{"compound": "CaCd2Sb2", "space_group": "No. 164", "method": "derived from strained cells' stresses (r2SCAN+rVV10)", "longitudinal sound velocity [km s⁻¹]": 3.6}
{"compound": "ordered GeTe0.5Se0.5", "space_group": "No. 160", "system": "temperature: 600, bands: hse06, carriers: holes, doping: 19", "method": "derived from strained cells' stresses (r2SCAN+rVV10)", "longitudinal sound velocity [km s⁻¹]": 3.6}